Compound  Space group  System  Functional  Remark  Surface energy [J/m²]
rhombohedral magnesium zirconate (MgZrO3)  R-3  (10-11) facet, 8.8 Å slab  MACE-MPA-0 (machine-learned potential)  -  1.21
VCu2  P6/mmm  (10-11) surface, 10.0 Å film  r2SCAN meta-GGA  -  2.15
orthorhombic AgBiSF2  Cmcm  (100) facet, 7.6 Å slab  WC  doubtful: it includes the strain energy of another functional's geometry  0.47
orthorhombic Sc7Rh2Se2  Imm2  (010) facet, 21.0 Å slab  r²SCAN+SOC  doubtful: it includes the strain energy of another functional's geometry  1.85
rhombohedral tungsten diboride (WB2)  R-3m  (10-11) facet, 12.3 Å slab  DFT (PBEsol)  -  3.12
tetragonal Ti4CoCu3  I4mm  (100) facet, 10.7 Å slab  r²SCAN+rVV10  -  2.13
orthorhombic WMoIrAg  Pmma  (100) facet, 8.9 Å slab  r2SCAN meta-GGA  -  2.16
Ca2Cu2Sn  C2/c  (010) surface, 11.2 Å film  MACE-MPA-0 (machine-learned potential)  -  0.71
monoclinic K2CdCl4  C2/m  (100) facet, 11.5 Å slab  DFT-LDA  doubtful: it includes the strain energy of another functional's geometry  0.22
tetragonal MgMnCu2S4  I-42m  (100) facet, 10.6 Å slab  DFT-LDA  doubtful: it includes the strain energy of another functional's geometry  0.93
YNbN2  Pnma  (100) surface, 11.2 Å film  AM05  doubtful: it includes the strain energy of another functional's geometry  2.81
tetragonal RbLiWO4  I-4  (100) facet, 8.6 Å slab  DFT (PBEsol)  -  0.29
tetragonal SrRh2Sn2  P4/nmm  (100) facet, 6.8 Å slab  r2SCAN meta-GGA  -  1.02
rhombohedral GeHfO3  R3m  (11-20) facet, 8.6 Å slab  r2SCAN meta-GGA  -  0.88
trigonal Rh2Co3Ni  P3m1  (11-20) facet, 7.7 Å slab  DFT (PBEsol)  -  2.71
tetragonal Ti4NO  I41md  (110) facet, 12.3 Å slab  r2SCAN meta-GGA  doubtful: the cells may differ in a second way, such as a distortion that only some of them made, so their differences needn't come from the stated change  2.85